| Crystal | Case | Method | Result |
|---|---|---|---|
| pre-reactive complex for the silylation reaction CuCl + Si2H6 → Cu(SiH3) + SiH3Cl in the gas phase | singlet state | ωB97X-D3(BJ) | d(Si–Cl) for the bond formed by the reaction 3.81 Å; bond order (Mayer) of the Si–Cl bond formed on going from reactants to products 0.00 |
| gaseous SiCl2(thf)⁺ | doublet, cation of: dichloro(tetrahydrofuran)silicon | ωB97X-D3(BJ) | centre-to-ligand Si–Cl distance 2.011 Å; distance between Si and O 1.755 Å; θ(Cl–Si–Cl) 114 degrees; smallest chlorine–silicon–oxygen angle 104 degrees; maximum Cl-Si-O angle 105 degrees |
| transition state of the gas-phase ligand exchange SiCl4 + Al(N(CH3)2)3 → SiCl3N(CH3)2 + Al(N(CH3)2)2Cl | singlet pathway | ωB97X-D3(BJ) | bond-breaking Si···Cl distance 2.07 Å; Mayer bond order of the scissile silicon–chlorine bond 1.06; bond-breaking Al···N distance 1.83 Å; Mayer bond order of the scissile aluminum–nitrogen bond 0.91; d(Si–N) of the forming bond 2.87 Å; Mayer bond order of the incipient Si···N bond 0.13 |
| gas-phase abstraction TS connecting the reactants SiH2Cl2 + SiH3 to the products SiH2Cl + SiH3Cl | on the doublet potential energy surface | ωB97X-D3(BJ) | bond-breaking Si···Cl distance 2.30 Å; Mayer bond order of the scissile silicon–chlorine bond 0.69; d(Si–Cl) of the forming bond 2.58 Å; Mayer bond order of the incipient Si···Cl bond 0.42 |